Task: estimate the transition-state theory on PBEsol with r2SCAN+rVV10's prefactor result for Mo adatom (single) on Mo(110), top layer Mo_3Zr in composition (remark: not checked against measurements; the added element's arrangement is assumed).
Answer: rate constant k_hop(25 °C) per path, easiest direction 1.1e-18 s⁻¹, rate constant k_hop(100 °C) per path, easiest direction 1.7e-12 s⁻¹, rate constant k_hop(250 °C) per path, easiest direction 2e-05 s⁻¹ and rate constant k_hop(400 °C) per path, easiest direction 0.17 s⁻¹

Task: estimate the HSE06 ΔSCF on r2SCAN geometries result for N on O's site next to Sn on Ga's site in InGaZnO4 in P2/m (Ga and Zn ordered in rows, charge 0, on the O site with 2 Ga at 1.88 to 2.15 Å and 2 Zn at 1.97 Å, atom: Sn with 4 O at 1.99 to 2.05 Å and 1 N at 2.06 Å, part of the defect) (remark: such values missed their lab check, which had only other elements).
Answer: Sn 3d core-level shift with respect to Sn_Ga in the +1 charge state -1.05 eV

Task: estimate the DFT-r2SCAN result for S on O's site in α-Al2O3 in R-3c (net spin 1 μB at charge +3 and 0 μB at charge +2, in a metastable form at charge +3) (remark: one charge is never the lowest (negative U); one charge would lose its carrier to a band; such values missed their lab check).
Answer: effective phonon frequency ħΩ for charge state +3 in the +3/+2 configuration coordinate diagram 35 meV, energy released on relaxing charge state +2 from the equilibrium geometry of charge state +3 to its own 1.56 eV, dimensionless Huang–Rhys coupling constant S for the defect relaxing in charge state +2 from its charge +3 geometry 30, effective phonon frequency ħΩ for charge state +2 in the +3/+2 configuration coordinate diagram 44 meV and PL FWHM (0 K, electron capture, initial charge +3) 0.77 eV

Q: What does binary-encounter-Bethe (BEB) theory on Hartree-Fock orbitals with an ωB97M-V threshold give for gaseous Te(OEt)2 (name: diethoxotellurium) (remark: not checked against measurements)?
A: The total electron impact ionisation cross-section at 10 eV is 0.565 Å², the total electron impact ionisation cross-section at 12 eV is 1.16 Å², the total electron impact ionisation cross-section at 15 eV is 2.69 Å², the total electron impact ionisation cross-section at 20 eV is 6.35 Å², the total electron impact ionisation cross-section at 30 eV is 12.0 Å² and the total electron impact ionisation cross-section at 50 eV is 16.9 Å².

Task: estimate the transition-state theory on rev-vdW-DF2//r2SCAN+rVV10 result for the reaction O-[C4H12NSi]* + MoCl5 → O-MoCl4* + [C4H12NSi]Cl at a full inhibitor layer of bis(dimethylamino)dimethylsilane (bound by SiMe2(NMe2)2 + H* → SiC4H12N* + C2H7N; 2.1 per nm²), less one molecule per cell, on amorphous SiO₂ surface bearing 4.1 OH groups per nm² (1.45 nm² slab cell, gas phase at 10 Pa) (remark: not checked against measurements; one patch of a glass that a learned potential made; the reference layer relaxed to a lower form; the slab has a lower form; with estimated vibrations).
Answer: common logarithm of the forward reaction rate coefficient (per second, from the adsorbed state) at 400 °C -3.7

Q: What does DFT-r2SCAN give for RhSnY in P6̄2m, No. 189 (at the r2SCAN equilibrium geometry)?
A: The average Fermi velocity is 4.62 ×10⁵ m/s.

Task: estimate the LDA on rescaled PBEsol geometries result for the close-packed step edges (alternating A/B) on the (0001) face of Ru in P6₃/mmc, No. 194 (non-reconstructed (011̄4) vicinal with single-height steps separating terraces of width 4.7 Å, per-step average over the alternating pair) (remark: the same calculation in r2SCAN+rVV10 missed its lab check).
Answer: ledge formation energy per edge repeat unit 664 meV and ledge energy per unit length 248.2 meV/Å

Task: estimate the PBE0-D3(BJ) on r2SCAN+rVV10 geometries result for one Ne atom in hydrogenated amorphous silicon nitride (SiN:H) with 20% H (modelled as Si44N62H26) (at one cell's bottleneck, in a ring of 9 Si and 9 N atoms, centred 1.43 Å from the nearest atom of the undisturbed glass, closest contact Ne to H 1.96 Å) (remark: not checked against measurements; the glass is a bond-switching model).
Answer: energy barrier for permeation from the gas phase to the highest saddle point on the most favourable path through the glass 0.95 eV and percolation barrier for diffusion through the glass, measured from the deepest site 0.92 eV

Q: What does PBEsol + Landauer transport give for Ti substituting for Co at the Σ11 (113)[11̄0] symmetric tilt grain boundary in fluorite CoSi₂ (with 2.13 solute atoms per square nanometre) (remark: the same calculation in r2SCAN missed its lab check on pure metals' clean boundaries; the solute changed the boundary's structure; may not be converged)?
A: The increase in resistance-area product over the clean boundary is 0.2 fΩ m², the area-specific resistance is 2.08 fΩ m², the average reflection probability R is 62.7 % and the Landauer conductance per unit area is 0.3021 ×10¹⁵ S/m².

Task: estimate the HSE06 on r2SCAN geometries result for an O atom (bonded to 1 In and 2 Zn; 3.13 Å from the defect) at interstitial H (charge +1; as a hydroxyl; nearest metals Ga at 2.7 Å, In at 2.8 Å, In at 2.8 Å, In at 2.8 Å and Zn at 2.9 Å) in amorphous In-Ga-Zn oxide (In:Ga:Zn = 3:1:2) (remark: such values missed their lab check; a learned potential made the glass; includes a lasting rearrangement of the glass).
Answer: oxygen-17 quadrupolar coupling C_Q 5.00 MHz

Q: What does ωB97M-V/C-PCM//B3LYP-D4 give for Ge–Si bond oxidation by peracetic acid in water (Ge(OH)₃–SiH₃ cluster model of SiGe) (3 extra explicit H2O, [etchant] = 1 M, multistep oxidation pathway) (remark: this method missed its lab check; in ωB97M-V/SMD it lies below a neighboring minimum, so is no barrier from that side)?
A: The TS3 free energy vs. free reactants (Ge-Si bond rupture, 25 °C) is 66.5 kJ mol⁻¹.

Q: What does r2SCAN+SOC give for GeHfIr in Pnma, No. 62 (structure optimized with r2SCAN, axes chosen so that c > a > b)?
A: The average Fermi velocity is 2.87 ×10⁵ m/s.

Task: estimate the DD-PBE0 on HSE06 geometries result for a Scᵢ center in Si (charge 0, spin 3/2, about Td symmetry, nucleus: Si with 4 Si at 2.32 to 2.45 Å and 1 Sc at 2.51 Å, 2.51 Å from the atom with the most spin, mean of 4 alike) (remark: the ground state is unsure; sensitive to the k-mesh).
Answer: net unpaired spin inside the atomic Voronoi polyhedron 0.059 electrons

Task: estimate the detailed balance with unit sticking on optB88-vdW//rev-vdW-DF2 result for adsorbed CH₂NH on the silicon-terminated (210) surface of HfSi (indexed with b < c < a) (remark: the same calculation in rev-vdW-DF2 missed its lab check on binding energies).
Answer: log10 k_des(200 °C) in s⁻¹ -1.3, log10 k_des(300 °C) in s⁻¹ 2.0 and log10 k_des(400 °C) in s⁻¹ 4.3

Q: What does DFT (LDA) give for polar orthorhombic (Pca21) Hf0.5Zr0.5O2 with La on 12.5% of the cation sites and Ta on 12.5% of the cation sites (stress-free, one quasi-random Hf12Zr12La4Ta4O64 cell, uniform polarization reversal with the polar and spacer layers swapping roles) (remark: not checked against measurements; the polar phase is strongly distorted; the saddle didn't fully converge)?
A: The ferroelectric switching barrier is 20.7 meV per formula unit.

Q: What does DFT-HSE06 give for the N-for-O substitution in amorphous In-Zn oxide with 2 In to every 1 Zn (parent site O, CN = 4: Zn 1.98 Å, In 2.12 Å, In 2.12 Å, In 2.59 Å, Fermi level: CBM, references: ½N₂, ½O₂) (remark: a learned potential made the glass; not checked against measurements, and a related check on crystals missed; one site in one model)?
A: The E_f (q = +1) is 5.31 eV and the E_f (q = -1) is 4.30 eV.

Q: What does r2SCAN + T-matrix and Boltzmann transport give for a Sb_{Si} center in 3C-CSi in F4̄3m, No. 216 (charge state +1, free-carrier scattering neglected, defect concentration 1 × 10²⁰ cm⁻³) (remark: this method missed its lab check on dopants that give free carriers; may not be converged in the phonon mesh)?
A: The κ_lat at room temperature with the defects modeled as pure mass disorder is 208 W/m-K.

Task: estimate the ωB97M-V//r2SCAN+rVV10 result for the reaction Mo(CO)6 → Mo(CO)5* + CO at a full inhibitor layer of butanal (bound by butanal → C4H8O*; 0.9 per nm²) on NH₂/NH-terminated amorphous Si₃N₄ (4.3 NH₂/nm², 4.3 NH/nm²) (lateral cell area: 1.16 nm²) (remark: not checked against measurements; its edge-sharing tetrahedra may be unusually reactive; one patch of a glass that a learned potential made; the slab has a lower form).
Answer: transition-state level, with the zero of energy at the separated reactants 0.55 eV, transition-state energy relative to the adsorbed state 1.21 eV, ΔE_TS, inhibited minus uninhibited surface, each at its best site -0.02 eV, energy change of reaction from isolated reactants to adsorbed products -0.14 eV and ΔE_r for non-interacting reactants going to non-interacting products 0.01 eV

Task: estimate the binary-encounter-Bethe (BEB) theory on Hartree-Fock orbitals with an ωB97M-V threshold result for gaseous CBrI2 (name: bromodiiodomethyl radical) (remark: not checked against measurements).
Answer: total electron impact ionisation cross-section at 50 eV 15.6 Å², total electron impact ionisation cross-section at 70 eV 15.6 Å², total electron impact ionisation cross-section at 100 eV 14.4 Å², total electron impact ionisation cross-section at 200 eV 10.6 Å², total electron impact ionisation cross-section at 500 eV 5.88 Å² and total electron impact ionisation cross-section at 1000 eV 3.48 Å²

Q: What does B2GP-PLYP-D3(BJ)//ωB97X-D3(BJ) give for the gas-phase ion-pair formation e⁻ + Ge(iPr)Cl3 → Ge(iPr)Cl2⁺ + Cl⁻ + e⁻ (remark: not checked against measurements)?
A: The 0 K thermochemical threshold energy is 7.90 eV.

Task: estimate the transition-state theory on optB88-vdW//r2SCAN+rVV10 result for dichlorobis(cyclopentadienyl)hafnium adsorbed on amorphous HfO2 with 6.7 OH per nm² (1.19 nm² cell, gas at 10 Pa) (remark: not checked against measurements; one patch of a glass that a learned potential made).
Answer: log10 of the fractional coverage of physisorbed or chemisorbed intact molecules in equilibrium with the gas at 250 °C, not counting reactions -0.4

Q: What does r2SCAN+rVV10 give for tetragonal (P42/nmc) HfO₂:Ga with Ga at a cation-site fraction of 18.8% and compensating V_O at an O-site fraction of 4.69% (zero pressure, one Hf₂₆Ga₆O₆₁ SQS) (remark: this method missed its lab check; the tetragonal cell is distorted, and is tetragonal only on average)?
A: The energy above the polar orthorhombic phase (Pca2_1) is -45.1 meV per formula unit.

Task: estimate the rev-vdW-DF2 result for Ti_Se defect in a free-standing 2H-MoSe₂ monolayer (remark: its spin or shape changed in this method; such values missed their lab check).
Answer: trap level E_t − E_v (0/-1) 1.73 eV, trap depth E_c − E_t (0/-1) -0.23 eV and CTL (0/-1) w.r.t. vacuum -3.81 eV

Q: What does PBE0-D3(BJ)/SMD//B3LYP-D4 give for the aqueous cleavage of the Hf-O bond of Hf(OH)3-OZr(OH)3 (a cluster model of doped or mixed HfO2) by H3PO4 (3 additional explicit water molecules, 1 M etchant, pathway in which the metal first binds the incoming group) (remark: this method missed its lab check; the change with temperature is unreliable; rough, as its top isn't a saddle; B3LYP-D4 and ωB97M-V disagree, so the saddle may be misplaced; the metal has fewer neighbors than in many solids, so may react far more easily than its film; the metal may hold too few waters; ωB97M-V's barriers on metals are below measured ones; forms with a further bridge, which can be much lower, were left out)?
A: The log10 k (Eyring, per bond, k in s⁻¹, 80 °C, 1 M etchant) is 2.1 and the log10 k (Eyring, per bond, k in s⁻¹, 160 °C, 1 M etchant) is 3.8.

Task: estimate the r2SCAN+rVV10//rev-vdW-DF2 result for NCHCHN(a) → CHCHN(a) + N(a) on NiAl(110)-Al/Ni (remark: not checked against measurements).
Answer: reaction energy with each species adsorbed separately 0.30 eV

Q: What does r2SCAN+rVV10 give for an unsupported 6-cation-layer ZrO₂ (100) slab cleaved from the antipolar Pbca phase (indexed with a = 10.1 Å, b = 5.3 Å, c = 5.1 Å, (2×1) surface cell, unpassivated) (remark: not checked against measurements; the k-mesh can miss a band edge)?
A: The ionisation energy (mean of both faces) is 7.92 eV, the E_vac − E_CBM averaged over both faces is 3.90 eV and the computed band gap (counting any surface states) is 4.02 eV.

Q: What does r2SCAN+rVV10 give for a lone O ad-atom on Cu(111)?
A: The minimum adatom–Cu distance at the TS of the lowest-barrier hop is 1.83 Å, the perpendicular height at the transition state for the most favourable hop, referenced to the clean surface's highest atom is 1.16 Å, the Bader charge at the saddle point for the most favorable hop is -1.00 e and the magnitude of the adatom's Hirshfeld magnetic moment (spin only) at the easiest hop's transition state is 0.00 Bohr magnetons.

Q: What does HSE06 on r2SCAN geometries give for a Ga atom (neighbours O at 1.84, 1.87, 2.02 and 2.08 Å; H at 1.60 Å; nearest metal Ga at 3.08 Å; 1.6 Å from the defect) at interstitial H (charge -1; as H on metal; nearest metals Ga at 1.6 Å, Ga at 2.4 Å, Ga at 2.7 Å, Ga at 2.8 Å and Zn at 3.4 Å) in a-In–Ga–Zn–O with cation ratio In:Ga:Zn = 1:2:1 (remark: such values missed their lab check; a learned potential made the glass; usually not the lowest form at this charge; the sign means little, as η is near 1)?
A: The ⁷¹Ga quadrupolar coupling constant C_Q is 20.4 MHz and the EFG asymmetry parameter η is 0.94.

Q: What does DFT-PBEsol give for the W adatom on Si/W-terminated W5Si3-type W5Si3(101) (ideal cut) (remark: the same calculation in r2SCAN missed its lab check on pure metals' adatoms; its lowest form is W on Si's site plus Si adatom; a lower path may exist; another, rearranged cut of this plane is lower; this ideal face wouldn't be stable in equilibrium; the path runs obliquely to this direction)?
A: The E_TS − E(lowest metastable state) on the migration path across [1̄1̄1] is 1.91 eV and the saddle-point energy E_sp for jumps transverse to [1̄1̄1], measured from the unreconstructed defect is 1.91 eV.

Task: estimate the DFT-HSE06 result for a Si_{O} center in ferroelectric LiNbO₃.
Answer: nearest-neighbor Si-O distance (charge state +6) 1.78 Å, Δr(Si) from the lattice site, q = +6 3.26 Å, nearest-neighbor Si-O distance (charge state +4) 1.79 Å, Δr(Si) from the lattice site, q = +4 2.09 Å, nearest-neighbor Si-O distance (charge state +2) 1.67 Å and Δr(Si) from the lattice site, q = +2 1.55 Å

Task: estimate the LC-ωPBE-D3(BJ)/SMD//B3LYP-D4 result for Ge–Si bond oxidation by peracetic acid in water (Ge(OH)₂F–SiH₃ cluster model of SiGe) (3 extra explicit H2O, [etchant] = 1 M, multistep oxidation pathway) (remark: this method missed its lab check; a lower path may exist; ωB97M-V's barriers for Ge and SiGe are far above those from measured etch rates).
Answer: ΔG‡ at 25 °C (maximum rise in G from the reactants or any prior minimum) 78.1 kJ mol⁻¹ and log10 k (Eyring, per bond, k in s⁻¹, 25 °C, 1 M etchant) -0.9

Q: What does one-shot HSE06 on r2SCAN+rVV10 orbitals and geometries give for a substrate-free Hf₀.₅Zr₀.₅O₂ film 6 cation layers thick, cut parallel to the (001) plane of the monoclinic P21/c crystal (layered Hf/Zr ordering, 4 adsorbed H₂O per face, 27 Å² surface cell) (remark: not checked against measurements)?
A: The formation energy relative to monoclinic P21/c bulk and gas-phase H₂O at 0 K is -159.9 meV per cation and the total energy of the corresponding bulk phase relative to the bulk m-phase (P21/c) is 0.1 meV per cation.